DFT results

Compound & Space group & Case & Method & Remark & Result \\
\hline
Mg6S5Se & R3m, No. 160 & - & PET-OMAD-S (machine-learned potential) & - & elastic stiffness c44 14.30 GPa; Voigt-Reuss-Hill Poisson ratio ν_VRH 0.363; polycrystalline longitudinal sound velocity 5.726 km/s; isotropic aggregate VS 2.655 km/s; θD^el 312.5 K \\
AgSc2CSn & P4/mmm & - & DFT-PBEsol & - & DOS near EF (about ±0.2 eV) 0.403 states/eV per atom \\
URhGa5 & P4/mmm, No. 123 & +2.4% [100] uniaxial strain & DFT-HSE06 & - & average volume per atom 18 Å³/atom \\
Zr4HfSiN2 & P-6m2, No. 187 & - & DFT-PBEsol & - & DOS near EF (about ±0.2 eV) 0.576 states/eV per atom \\
InAl2As3 & Cm, No. 8 & Imm2 site ordering & HLE16 & - & energy at which optical absorption first reaches 10 per micrometre 2.503 eV; reflectivity at 589 nm 29.62 %; refractive index at 589 nm 3.372; extinction coefficient k at 589 nm 0.229; refractive index at 193 nm 1.376; extinction coefficient k at 193 nm 2.563 \\
MgHg5Se6 & R3 & - & DFT-r2SCAN & - & formation energy per atom -0.4 eV/atom \\
SrAuAs & P63/mmc, No. 194 & constrained to the SrAuP lattice & DFT-r2SCAN & - & average nearest-neighbor distance 2.768 Å; average nearest-neighbor distance at the 3-coordinate As site 2.508 Å \\
MoRu5 & Cmmm, No. 65 & at a pressure of 3 GPa & DFT-PBEsol & - & average volume per atom 14 Å³/atom \\
Ti2VSnSe8 & P3m1, No. 156 & - & TM & - & net spin moment 0.1 Bohr magnetons per atom \\
SrIr2O6 & P-31m, No. 162 & +1.5% [0001] uniaxial strain & DFT-HSE06 & - & calculated bandgap energy 0.0 eV \\
ordered In0.6Ga0.4As0.6Sb0.4 & I-4m2, No. 119 & - & DFT-HSE06 & - & calculated Eg^dir 0.273 eV \\
BaBiCuS2Se & Cmcm & - & DFT-r2SCAN & - & electron effective mass m* 0.32 m0 \\
Zn4Cu3 & I4/mmm & - & HSE12s & doubtful: it relaxed to a cell whose proportions differ from the given one's by over 8% & DOS near EF (about ±0.2 eV) 0.191 states/eV per atom \\
Pd5Mn & Cmmm, No. 65 & - & PET-OMat-S (machine-learned potential) & - & formation energy per atom -0.2 eV/atom \\
Y2Ni3MnGe4 & P-4m2 & -2.4% biaxial strain in the (001) plane & DFT-PBEsol & - & average volume per atom 15 Å³/atom \\
Sc4RhCo2Zn & R-3m, No. 166 & - & DFT-r2SCAN & - & mass per unit volume 5.984 g cm⁻³; average nearest-neighbor distance 2.739 Å \\